DFT results

1. AlN6Sc5 in C2/m: HSE06 hybrid DFT calculated band gap Eg 1.1 eV
2. Co3Ir in P-6m2, under biaxial strain of +2% in the (0001) plane: DFT (PBE) calculated band gap Eg 0.0 eV